tetrataenite (FeNi); vdW-DF-cx (remark: doubtful: the cell and its end members may not have kept one structure); mixing energy relative to Fe and Ni in the Fm-3m structure -89.47 meV atom⁻¹